First-principles data

Calculations on InAl3SbAs3 in P3m1 (+2% biaxial strain in the (0001) plane, other dimensions held) with r2SCAN yield a mean electron mass of 0.10 m_e.
With BEEF-vdW, we obtain for BaCuZnGe2 in I-4m2 an energy of formation of -0.36 eV/atom.
With MACE-MPA-0 (machine-learned potential), we obtain for FeCu12In3 in P4/mmm (remark: without LO-TO splitting) a top optical phonon of 221 cm-1.
Calculations on Ni2ZnSn4 in R-3m with PET-OMat-S (machine-learned potential) (remark: without LO-TO splitting) yield a top optical phonon of 202 cm-1.
With r2SCAN, we obtain for YCuO3 in Pbcm an energy of formation of -2.34 eV/atom.
With r2SCAN, we obtain for beta-BaHfP2O8 a calculated band gap of 5.14 eV.
Calculations on FeCuSi in Cmcm (under 4 GPa) with HSE06 yield a density of states within about 0.4 eV of the Fermi level of 0.233 states/eV per atom and a largest spin moment on one atom of 2.607 μB.
Calculations on ScTi2As in Cmcm (at the lattice parameters of ScZr2As) with WC yield a density of states within about 0.2 eV of the Fermi level of 1.381 states/eV per atom.